| Crystal | Space group | Case | Method | Remark | Result | experiment |
|---|---|---|---|---|---|---|
| CdO | Fm-3m | +2% biaxial strain in the (001) plane, other dimensions held | revTPSS | - | density of states within about 0.2 eV of the Fermi level 0.243 states/eV per atom; mean Fermi velocity 2.186 10⁵ m/s; energy relative to the unstrained cell 9.358 meV/atom; mean in-plane stress, positive in tension 5.644 GPa | - |
| ReCo2Si | Fm-3m | cell parameters taken from MnCo2Si | r²SCAN | - | density of states within about 0.2 eV of the Fermi level 0.589 states/eV per atom; mean Fermi velocity 3.566 10⁵ m/s; spin polarisation near the Fermi level -11.14 %; largest spin moment on one atom 1.599 μB | - |
| Ni2Ge | P-62m | - | GGA-PBEsol | doubtful | density of states within about 0.2 eV of the Fermi level 0.455 states/eV per atom | - |
| MnTe2 | R-3m | - | SCAN+rVV10 | - | density of states within about 0.2 eV of the Fermi level 0.389 states/eV per atom; spin polarisation near the Fermi level 68.11 %; largest spin moment on one atom 3.732 μB | MnTe2 (cubic, Pa-3): ordered moment = 5 μB (for Mn, 4.2 K) |
| Mg5AgIn | P4/mmm | - | rSCAN | - | density of states within about 0.2 eV of the Fermi level 0.300 states/eV per atom | - |
| Sc4BiSe3 | Pmmm | uniaxial strain ∥ [010]: +2.4% | GGA-PBEsol | - | density of states within about 0.2 eV of the Fermi level 0.556 states/eV per atom; energy relative to the unstrained cell 6.166 meV/atom; uniaxial stress, positive in tension 3.873 GPa | - |
| BaAl2SnO6 | P4/mmm | - | r²SCAN+rVV10 | - | density of states within about 0.2 eV of the Fermi level 0.134 states/eV per atom | - |
| SiSe | F-43m | - | r²SCAN+rVV10 | - | density of states within about 0.2 eV of the Fermi level 0.390 states/eV per atom; mean Fermi velocity 5.920 10⁵ m/s; energy relative to the Cmc21 structure 871.5 meV/atom | - |
| SrAlB2O6 | R-3 | at 2 GPa | MN12-L | - | density of states within about 0.2 eV of the Fermi level 0.761 states/eV per atom | - |
| TiVN2 | C2/m | +1.5% uniaxial deformation along [001], cell otherwise fixed | r²SCAN | - | density of states within about 0.2 eV of the Fermi level 0.327 states/eV per atom; energy relative to the unstrained cell 2.922 meV/atom; uniaxial stress, positive in tension 7.188 GPa | - |
| TiVGe4 | F222 | +1.6% equibiaxial strain in (001) | GGA-PBEsol | - | density of states within about 0.2 eV of the Fermi level 0.468 states/eV per atom; energy relative to the unstrained cell 5.570 meV/atom; mean in-plane stress, positive in tension 3.719 GPa | - |
| Nb5Se4 | I4/m | - | TASK | - | density of states within about 0.2 eV of the Fermi level 0.489 states/eV per atom | - |
| Ca2CrO4 | I4/mmm | sheared by +4.5% between the [110] and [001] axes | PBEsol+SOC | - | density of states within about 0.2 eV of the Fermi level 0.342 states/eV per atom; largest spin moment on one atom 1.665 μB; largest orbital moment on one atom, in size 0.034 μB | - |
| Cu3AsS4 | P-43m | - | TM | - | density of states within about 0.2 eV of the Fermi level 0.294 states/eV per atom | - |
| Sc2TiO | P63/mmc | - | BEEF-vdW | - | density of states within about 0.2 eV of the Fermi level 0.915 states/eV per atom | - |
| RuFe2ZnC | P4/mmm | uniaxial strain ∥ [001]: +1.2% | GGA-PBEsol | - | density of states within about 0.2 eV of the Fermi level 0.675 states/eV per atom; spin polarisation near the Fermi level -47.08 %; largest spin moment on one atom 1.876 μB; magnetocrystalline anisotropy (positive for an easy axis) 0.255 meV/atom; magnetocrystalline anisotropy per volume (positive for an easy axis) 3.608 MJ/m³; orbital moment of the most magnetic element 0.061 μB | - |
| TiPtSe2Te2 | P-3m1 | - | rev-vdW-DF2 | - | density of states within about 0.2 eV of the Fermi level 0.338 states/eV per atom | - |
| NiAgMn3 | Cm | - | GGA-PBEsol | doubtful | density of states within about 0.2 eV of the Fermi level 0.767 states/eV per atom; spin polarisation near the Fermi level -12.40 % | - |
| 1T-NbSe2 | - | - | r²SCAN+D3(BJ) | - | density of states within about 0.2 eV of the Fermi level 0.596 states/eV per atom; mean Fermi velocity 4.573 10⁵ m/s; shear modulus (Hill average) 30.13 GPa; Young's modulus (Hill average) 73.37 GPa; elastic constant C11 137.3 GPa; elastic constant C12 28.90 GPa | - |
| Ga4S4SeTe | C2/m | - | GGA-PBEsol | - | density of states within about 0.2 eV of the Fermi level 0.425 states/eV per atom | - |
| Ti5In | Cmmm | - | WC | - | density of states within about 0.2 eV of the Fermi level 1.398 states/eV per atom | - |
| Nb4W5Mo | P4/mmm | - | WC | - | density of states within about 0.2 eV of the Fermi level 0.503 states/eV per atom | - |
| Ta5Nb3 | P4/mmm | +1.5% equibiaxial strain in (001) | r²SCAN | - | density of states within about 0.2 eV of the Fermi level 1.411 states/eV per atom; mean in-plane stress, positive in tension 3.931 GPa | - |
| WIrNi2 | I4/mmm | - | HSE | doubtful: the average over energy may be far from the value at the Fermi level itself, and can even change the other way | density of states within about 0.2 eV of the Fermi level 0.556 states/eV per atom | - |
| VPd7 | I4/mmm | - | LAK | doubtful: the average over energy may be far from the value at the Fermi level itself, and can even change the other way | density of states within about 0.2 eV of the Fermi level 0.823 states/eV per atom | - |
| La5Se4S | I4/mmm | - | r²SCAN | - | density of states within about 0.2 eV of the Fermi level 0.615 states/eV per atom | - |
| Ti2AlC MAX phase | P63/mmc | -2% uniaxial strain along [1-100] | MS-PBEl | - | density of states within about 0.2 eV of the Fermi level 0.350 states/eV per atom; energy relative to the unstrained cell 5.333 meV/atom; uniaxial stress, positive in tension -6.041 GPa | - |
| SnTi3C2Se2 | P3m1 | at 4 GPa | r²SCAN | - | density of states within about 0.2 eV of the Fermi level 0.373 states/eV per atom | - |
| Ni3In2Te2 | C2/m | +1% equibiaxial strain in (100) | TM | - | density of states within about 0.2 eV of the Fermi level 0.500 states/eV per atom | - |
| Ru3Rh4Co | Amm2 | - | MS-PBEl | - | density of states within about 0.2 eV of the Fermi level 1.203 states/eV per atom; spin polarisation near the Fermi level 7.75 %; largest spin moment on one atom 1.750 μB | - |
| MnFe4Pd2Ni | P4/mmm | +1.2% uniaxial strain along [100] | MGGAC | - | density of states within about 0.2 eV of the Fermi level 0.647 states/eV per atom; spin polarisation near the Fermi level -60.44 %; largest spin moment on one atom 3.641 μB | - |
| SrAg6As2 | P4/mmm | at 6 GPa | OFR2 | - | density of states within about 0.2 eV of the Fermi level 0.330 states/eV per atom | - |